When SrNi4O8 (strontium nickel oxide) in R-3m (transition: Néel) is calculated with r2SCAN+U fit to orders, Monte Carlo, the Néel temperature from energy mapping is 4.0 K.